First-principles data

the aqueous cleavage of the Si-Cl bond of Si(SiH3)3-Cl (a cluster model of silicon after a halogen's etch) by water (helped by F⁻) (3 further explicit waters, etchant at 1 mol/L, direct path with no adduct) was studied in ωB97M-V/SMD//B3LYP-D4 (remark: this method missed its lab check; no saddle was found, so a constrained structure stands in for it), where its relative free energy of the TS (Si-O formation, Si-Cl cleavage and H transfer, separated reactants = 0, 25 °C) equals 36.2 kJ/mol.
Within HSE06 on r2SCAN geometries, a Zn atom (bonded to 4 O; 2.55 Å from the defect) at an O vacancy holding one H (charge -1; as H on metal; the missing O was bonded to 1 In, 1 Ga and 2 Zn; nearest metals Ga at 1.9 Å, Zn at 2.1 Å, In at 2.3 Å, Ga at 2.4 Å and Zn at 2.5 Å) in amorphous InGaZnO₄ cooled from the melt at 270 K/ps (remark: such values missed their lab check; a learned potential made the glass; metals trap two of the electrons, and in HSE06 such forms are almost never as stable as charge +1; the sign means little, as η is near 1) is found to have a C_Q (e²qQ/h) of ⁶⁷Zn of -48.3 MHz.
The reaction O-H* + Ru(C6H6)(chd) → O-Ru(C6H6)(chd·H)* (Ru(C6H6)(chd) = (benzene)(1,3-cyclohexadiene)ruthenium) at a full inhibitor layer of (dimethylamino)trimethylsilane (bound by SiMe3(NMe2) + H* → SiC3H9* + C2H7N; 2.8 per nm²) on a-SiO₂ slab with 4.1 surface OH per nm² (1.45 nm² cell) was studied in rev-vdW-DF2//r2SCAN+rVV10 (remark: not checked against measurements; a spectator ligand has slipped on or left its metal; one patch of a glass that a learned potential made; the slab has a lower form), where its ETS relative to the separated reactants equals 3.06 eV, its activation energy from the adsorbed state equals 3.61 eV, its ΔE‡ shift of the TS level by the inhibitor (inhibited − uninhibited, best site on each) equals 3.29 eV and its ΔE, separated reactants → adsorbed products equals 2.61 eV.
Within HSE06-D3(BJ)//r2SCAN+rVV10, the reaction Ga* + 3 F* + 2 Si(CH3)3(OCH3)(g) → Ga vacancy + GaF(OCH3)2(g) + 2 SiF(CH3)3(g) at a top Ga atom (originally bonded to 5 F) on fivefold site of GaF₃(011̄2) (2.01 nm² cell) (remark: r2SCAN+rVV10 missed its lab check on which materials etch) is found to have an overall reaction energy per atom removed of 3.67 eV.
Within transition-state theory on rev-vdW-DF2//r2SCAN+rVV10, the reaction HfCp(NMe2)3 → C11H22HfN3* + H* (by C-H scission; HfCp(NMe2)3 = (cyclopentadienyl)tris(dimethylamido)hafnium) at a full inhibitor layer of methanethiol (bound by MeSH → CH3S* + ½ H2; 8.1 per nm²), less one molecule per cell, on W (110), bare (1.48 nm² cell, gas at 10 Pa) (remark: not checked against measurements; a product has no bond to the surface, and might desorb; an unconfirmed saddle; assumes that the H is carried off; its electronic state is in doubt; the reference layer relaxed to a lower form; with estimated vibrations) is found to have a log10 of the site-normalized net reaction rate in s⁻¹ at 150 °C, with competing channels neglected of -27.2, a log10 of the site-normalized net reaction rate in s⁻¹ at 250 °C, with competing channels neglected of -23.3 and a log10 of the site-normalized net reaction rate in s⁻¹ at 350 °C, with competing channels neglected of -20.7.
Within HSE06, nickel replacing hafnium in monoclinic HfO₂ (P2₁/c, monoclinic) (charge -2, spin 1, about C1 symmetry, nucleus: Hf with 7 O at 1.97 to 2.28 Å, 3.78 Å from the atom with the most spin) (remark: hardly checked against measurements for such a metal; the isotropic part lacks core polarization) is found to have a ¹⁷⁷Hf isotropic hyperfine parameter a_iso of 6.18 MHz and a ¹⁷⁷Hf anisotropic hyperfine parameter b (A∥ = a + 2b) of 0.34 MHz.
Within r2SCAN on PBEsol geometries, randomly placed interstitial C atoms in Co (P63/mmc) (12.0 per 100 lattice sites, begun with parallel moments) (remark: this functional tends to overestimate metals' moments) is found to have a N(EF) of 0.76 states/(eV atom).
One impact of a neutral 5 eV Ar atom on (0001) graphite surface (incident at 60° from the normal, on a line that passes 1.42 Å from C at the top and 1.17 Å from C at the top, slab at 0 K) was studied in r2SCAN molecular dynamics (remark: not checked against measurements; one trajectory, not a mean), where its final polar angle of the scattered Ar atom relative to the surface normal equals 67 ° and its deflection angle of the reflected Ar from its incoming direction equals 53 °.